1. zinc-blende SiC, Zr_{C} defect, charge +2, Zr relaxed off the site, like an interstitial beside a vacancy, no free-carrier scattering, 1e20 defects/cm³, 300 K, relaxation-time approximation: HSE06 (partly with r2SCAN force constants) + T-matrix and Boltzmann transport (remark: the same calculation in r2SCAN missed its lab check on dopants that give free carriers; the defect's scattering is probably a little low; may not be converged in the phonon mesh; from a small supercell, whose images affect the defect strongly) phonon frequency f_50 at 50% of the accumulated κ_ph 1.9 THz, phonon MFP at 50% thermal conductivity accumulation 3400 nm